First-principles data

Calculations on trigonal PbWS<sub>2</sub>Se<sub>2</sub> [P-3m1] (lattice parameters set to SnWS<sub>2</sub>Se<sub>2</sub> values) with r2SCAN+rVV10 yield a mean nearest-neighbour distance of 2.597 Å and an avg. NN distance at the Pb site (6 neighbors) of 2.622 Å. With r2SCAN, we obtain for orthorhombic CaIrSn<sub>2</sub> [Cmcm] ([010], [001] shear strain component = +3%) a mean nearest-neighbour distance of 2.805 Å, a shortest center-to-vertex distance in the Ir coordination polyhedron of 2.721 Å and a maximum first-shell bond length around iridium of 3.229 Å. Calculations on NbSe2 [P63/mmc] (-3% biaxial strain in the (0001) plane, other dimensions held) with r2SCAN+D3(BJ) yield a mean nearest-neighbour distance of 2.574 Å, a shortest center-to-vertex distance in the Se coordination polyhedron of 2.572 Å and a maximum first-shell bond length around selenium of 2.576 Å. With PBEsol, we obtain for TiFe2Al [P4/mmm] (-2.25% biaxial strain in the (100) plane, other dimensions held) a mean nearest-neighbour distance of 2.456 Å, a shortest center-to-vertex distance in the Fe coordination polyhedron of 2.454 Å and a maximum first-shell bond length around iron of 2.464 Å.